DFT results

According to SevenNet-0+D3(BJ) (machine-learned potential), Zn2SnGeO6 (C2/m) has a Debye temperature derived from elastic moduli of 473.9 K. At the PET-OMat-S (machine-learned potential) level, ordered Ga0.8Al0.2P0.8As0.2 (Imm2) shows a Debye temperature derived from elastic moduli of 411.1 K. At the PBE+D3 level, AlGaSb2 (P-4m2) shows a Debye temperature derived from elastic moduli of 273.0 K. According to SevenNet-0 (machine-learned potential), La3Y3Nb2O14 (Pm) has a Debye temperature derived from elastic moduli of 456.2 K. At the GGA-PBEsol level, ordered LiTa0.5Nb0.5O3 (R-3) shows a Debye temperature derived from elastic moduli of 609.0 K. According to GGA-PBE, ordered Na0.5Li0.5NbO3 (R3) has a Debye temperature derived from elastic moduli of 416.6 K. According to DFT-LDA, ordered Ga0.5Al0.5As0.5P0.5 (I212121) has a Debye temperature derived from elastic moduli of 408.0 K. According to PET-OMat-S (machine-learned potential), YSc2AlN4 (Cmmm) has a Debye temperature derived from elastic moduli of 735.4 K. At the DFT-LDA level, Sn3GeS6Se2 (C2/m) shows a Debye temperature derived from elastic moduli of 284.4 K. At the PET-OMat-S (machine-learned potential) level, KBiPb (Imma) shows a Debye temperature derived from elastic moduli of 84.67 K. At the PET-OMat-S (machine-learned potential) level, ordered Cs0.5K0.5B3H3 (F-43m) shows a Debye temperature derived from elastic moduli of 234.0 K. According to MACE-MPA-0+D3(BJ) (machine-learned potential), ordered Sn0.5Si0.5O2 (Pc) has a Debye temperature derived from elastic moduli of 340.6 K.